{"formula": "(Li, Nb)-codoped w-GaN with Li on 4.17% and Nb on 4.17% of cation sites", "case": "no applied stress, one SQS realization with cell contents Ga44Li2Nb2N48", "xc": "r2SCAN+rVV10", "mean Born effective charge of gallium at right angles to the c axis [e]": 2.67, "mean Z*33 of Ga (3 ∥ c) [e]": 2.81, "mean Born effective charge of lithium at right angles to the c axis [e]": 0.95, "mean Z*33 of Li (3 ∥ c) [e]": 1.03, "mean Born effective charge of niobium at right angles to the c axis [e]": 3.82, "mean Z*33 of Nb (3 ∥ c) [e]": 4.48}
{"formula": "wurtzite GaN containing 4.17 at.% lanthanum relative to total cations", "case": "no applied stress, one SQS realization with cell contents Ga46La2N48", "xc": "r2SCAN+rVV10", "mean Born effective charge of gallium at right angles to the c axis [e]": 2.65, "mean Z*33 of Ga (3 ∥ c) [e]": 2.78, "mean Born effective charge of lanthanum at right angles to the c axis [e]": 3.89, "mean Z*33 of La (3 ∥ c) [e]": 4.11, "mean Born effective charge of nitrogen at right angles to the c axis [e]": -2.70, "mean Z*33 of N (3 ∥ c) [e]": -2.83}
{"formula": "polar orthorhombic (Pca21) ZrO2 with Ga on 6.25% of the cation sites and compensating vacancies on 1.56% of the O sites", "case": "(111) film at -1% biaxial strain, one quasi-random Zr30Ga2O63 cell", "xc": "r2SCAN+rVV10", "remark": "the polar phase is strongly distorted", "Born effective charge Z* of Ga (average) [e]": 3.44, "Born effective charge Z* of Zr (average) [e]": 5.34, "Born effective charge Z* of O (average) [e]": -2.65}
{"formula": "(Mg, Ge)-codoped w-GaN with Mg on 4.17% and Ge on 4.17% of cation sites", "case": "no applied stress, one SQS realization with cell contents Ga44Mg2Ge2N48", "xc": "r2SCAN+rVV10", "mean Born effective charge of gallium at right angles to the c axis [e]": 2.64, "mean Z*33 of Ga (3 ∥ c) [e]": 2.77, "mean Born effective charge of magnesium at right angles to the c axis [e]": 1.86, "mean Z*33 of Mg (3 ∥ c) [e]": 1.98, "mean Born effective charge of germanium at right angles to the c axis [e]": 3.07, "mean Z*33 of Ge (3 ∥ c) [e]": 3.18}
{"formula": "(Zn, Si)-codoped w-GaN with Zn on 16.7% and Si on 16.7% of cation sites", "case": "(0001) film, biaxial strain ε = 0%, one quasi-random cation arrangement in a Ga32Zn8Si8N48 cell", "xc": "r2SCAN+rVV10", "mean Born effective charge of gallium at right angles to the c axis [e]": 2.66, "mean Z*33 of Ga (3 ∥ c) [e]": 2.79, "mean Born effective charge of zinc at right angles to the c axis [e]": 1.88, "mean Z*33 of Zn (3 ∥ c) [e]": 2.00, "mean Born effective charge of silicon at right angles to the c axis [e]": 3.18, "mean Z*33 of Si (3 ∥ c) [e]": 3.27}
{"formula": "(Sr, Ti)-codoped w-GaN with Sr on 4.17% and Ti on 4.17% of cation sites", "case": "no applied stress, one SQS realization with cell contents Ga44Sr2Ti2N48", "xc": "r2SCAN+rVV10", "mean Born effective charge of gallium at right angles to the c axis [e]": 2.67, "mean Z*33 of Ga (3 ∥ c) [e]": 2.80, "mean Born effective charge of strontium at right angles to the c axis [e]": 2.32, "mean Z*33 of Sr (3 ∥ c) [e]": 2.41, "mean Born effective charge of titanium at right angles to the c axis [e]": 3.34, "mean Z*33 of Ti (3 ∥ c) [e]": 3.85}
{"formula": "(Be, Sn)-codoped w-GaN with Be on 25% and Sn on 25% of cation sites", "case": "no applied stress, one SQS realization with cell contents Ga24Be12Sn12N48", "xc": "r2SCAN+rVV10", "mean Born effective charge of gallium at right angles to the c axis [e]": 2.65, "mean Z*33 of Ga (3 ∥ c) [e]": 2.75, "mean Born effective charge of beryllium at right angles to the c axis [e]": 1.87, "mean Z*33 of Be (3 ∥ c) [e]": 1.93, "mean Born effective charge of tin at right angles to the c axis [e]": 3.25, "mean Z*33 of Sn (3 ∥ c) [e]": 3.69}
{"formula": "tetragonal (P42/nmc) Hf0.5Zr0.5O2 with Ga on 12.5% of the cation sites and compensating vacancies on 3.12% of the O sites", "case": "stress-free, one quasi-random Hf14Zr14Ga4O62 cell", "xc": "r2SCAN+rVV10", "remark": "the tetragonal cell is distorted, and is tetragonal only on average", "Born effective charge Z* of Ga (average) [e]": 3.32, "Born effective charge Z* of Hf (average) [e]": 5.19, "Born effective charge Z* of Zr (average) [e]": 5.28, "Born effective charge Z* of O (average) [e]": -2.58}
{"formula": "wurtzite GaN containing 33.3 at.% lutetium relative to total cations", "case": "(0001) film, biaxial strain ε = 0%, one quasi-random cation arrangement in a Ga32Lu16N48 cell", "xc": "r2SCAN+rVV10", "mean Born effective charge of gallium at right angles to the c axis [e]": 2.72, "mean Z*33 of Ga (3 ∥ c) [e]": 2.80, "mean Born effective charge of lutetium at right angles to the c axis [e]": 2.84, "mean Z*33 of Lu (3 ∥ c) [e]": 3.18, "mean Born effective charge of nitrogen at right angles to the c axis [e]": -2.76, "mean Z*33 of N (3 ∥ c) [e]": -2.93}
{"formula": "wurtzite AlN containing 66.7 at.% gallium relative to total cations", "case": "no applied stress, one SQS realization with cell contents Ga32Al16N48", "xc": "r2SCAN+rVV10", "mean Born effective charge of gallium at right angles to the c axis [e]": 2.60, "mean Z*33 of Ga (3 ∥ c) [e]": 2.73, "mean Born effective charge of aluminum at right angles to the c axis [e]": 2.58, "mean Z*33 of Al (3 ∥ c) [e]": 2.71, "mean Born effective charge of nitrogen at right angles to the c axis [e]": -2.59, "mean Z*33 of N (3 ∥ c) [e]": -2.72}
{"formula": "wurtzite GaN containing 8.33 at.% gadolinium relative to total cations", "case": "(0001) film, biaxial strain ε = -2%, one quasi-random cation arrangement in a Ga44Gd4N48 cell", "xc": "r2SCAN+rVV10", "mean Born effective charge of gallium at right angles to the c axis [e]": 2.63, "mean Z*33 of Ga (3 ∥ c) [e]": 2.79, "mean Born effective charge of gadolinium at right angles to the c axis [e]": 3.23, "mean Z*33 of Gd (3 ∥ c) [e]": 3.39, "mean Born effective charge of nitrogen at right angles to the c axis [e]": -2.68, "mean Z*33 of N (3 ∥ c) [e]": -2.84}
{"formula": "wurtzite GaN with 2.08% of the anions replaced by As", "case": "Ga48N47As supercell, zero stress", "xc": "r2SCAN+rVV10", "mean Born effective charge of gallium at right angles to the c axis [e]": 2.64, "mean Z*33 of Ga (3 ∥ c) [e]": 2.78, "mean Born effective charge of nitrogen at right angles to the c axis [e]": -2.66, "mean Z*33 of N (3 ∥ c) [e]": -2.80, "mean Born effective charge of arsenic at right angles to the c axis [e]": -1.39, "mean Z*33 of As (3 ∥ c) [e]": -1.60}
{"formula": "wurtzite GaN with Y on 8.33% of the cation sites", "case": "(0001) film at 0% biaxial strain, one quasi-random Ga44Y4N48 cell", "xc": "r2SCAN+rVV10", "mean Born effective charge of gallium at right angles to the c axis [e]": 2.65, "mean Z*33 of Ga (3 ∥ c) [e]": 2.78, "mean Born effective charge of yttrium at right angles to the c axis [e]": 3.21, "mean Z*33 of Y (3 ∥ c) [e]": 3.47, "mean Born effective charge of nitrogen at right angles to the c axis [e]": -2.70, "mean Z*33 of N (3 ∥ c) [e]": -2.83}
{"formula": "wurtzite Ga0.75Sc0.25N containing 4.17 at.% gadolinium relative to total cations", "case": "no applied stress, one SQS realization with cell contents Ga34Sc12Gd2N48", "xc": "r2SCAN+rVV10", "mean Born effective charge of gallium at right angles to the c axis [e]": 2.70, "mean Z*33 of Ga (3 ∥ c) [e]": 2.78, "mean Born effective charge of scandium at right angles to the c axis [e]": 3.05, "mean Z*33 of Sc (3 ∥ c) [e]": 3.33, "mean Born effective charge of gadolinium at right angles to the c axis [e]": 3.22, "mean Z*33 of Gd (3 ∥ c) [e]": 3.48}
{"formula": "wurtzite GaN containing 16.7 at.% lanthanum relative to total cations", "case": "(0001) film, biaxial strain ε = +2%, one quasi-random cation arrangement in a Ga40La8N48 cell", "xc": "r2SCAN+rVV10", "mean Born effective charge of gallium at right angles to the c axis [e]": 2.72, "mean Z*33 of Ga (3 ∥ c) [e]": 2.78, "mean Born effective charge of lanthanum at right angles to the c axis [e]": 3.82, "mean Z*33 of La (3 ∥ c) [e]": 4.08, "mean Born effective charge of nitrogen at right angles to the c axis [e]": -2.91, "mean Z*33 of N (3 ∥ c) [e]": -3.00}
{"formula": "wurtzite GaN with Sr on 25% of the cation sites and Hf on 25% of the cation sites", "case": "stress-free, one quasi-random Ga24Sr12Hf12N48 cell", "xc": "r2SCAN+rVV10", "mean Born effective charge of gallium at right angles to the c axis [e]": 2.78, "mean Z*33 of Ga (3 ∥ c) [e]": 2.86, "mean Born effective charge of strontium at right angles to the c axis [e]": 2.33, "mean Z*33 of Sr (3 ∥ c) [e]": 2.39, "mean Born effective charge of hafnium at right angles to the c axis [e]": 3.47, "mean Z*33 of Hf (3 ∥ c) [e]": 3.64}